First-principles data

At the DFT-LDA level, SnGe3Se4S4 (P1, No. 1) (remark: doubtful: it includes the strain energy of another functional's geometry) shows a mixing enthalpy with respect to Pc GeSeS and Pc SnSeS of 0.304 meV/atom.